{"compound": "ZrSiO4", "space_group": "I41/amd", "system": "P on Si's site next to interstitial H, charge -2, C1 symmetry, local vibrational mode: the highest of 2, mainly a stretch of P-H", "method": "DFT-r2SCAN", "remark": "the structure may be metastable in r2SCAN", "v = 0 → 1 transition wavenumber in this mode's one-dimensional anharmonic potential [cm-1]": 2477, "ν_anh(0→2) [cm-1]": 4886, "ν_anh(0→1) with D replacing H [cm-1]": 1793, "anharmonic H/D frequency ratio": 1.382, "relative anharmonic shift from the harmonic wavenumber [%]": -2.9}